LiAg3Ge2O6 [P21] by r2SCAN+D3(BJ) (remark: doubtful: the cell and its end members may not have kept one structure) → mixing energy relative to Ag2GeO3 and Li2GeO3 in the P212121 structure 2.636 meV per atom